According to PBE+D3, neutral antisite mercury on the sulfur sublattice in CdHgS<sub>2</sub> in P-4m2 (32-atom cell, chemical potentials of the pure elements) (remark: doubtful: it includes the strain energy of another functional's geometry) has an E<sub>form</sub> of 2.91 eV. At the GGA-PBE level, a neutral aluminum vacancy in zincblende AlSb (Al-rich limit, 32-atom supercell) (remark: doubtful) shows an E<sub>form</sub> of 2.32 eV.